DFT results

Task: estimate the PBEsol result for K₂GeF₆ in No. 164 (-1.5% uniaxial strain along [0001]).
Answer: CBM effective mass 0.67 m_0